Computed values

hexagonal ordered Hf0.5Ti0.5N (P-6m2), substitutional tin impurity at the titanium site, 1 in 9 by PBE (remark: doubtful: it includes the strain energy of another functional's geometry) -> substitutional energy 7.43 eV
orthorhombic CsCl (cesium chloride) (Cmmm), neutral chlorine vacancy, under -3% of biaxial strain in the (110) plane, 32-atom cell by LDA -> total magnetization of the cell 1 μ_B, maximum local spin moment 0.008 μ_B
cubic BeCo2Ti (Fm-3m), (110) surface, 5.9 Å film by PBE -> surface energy 2.53 J/m2
HfSnSe4 (P2/m) by PBE+D3(BJ) -> volume per atom 25.2 Å³/atom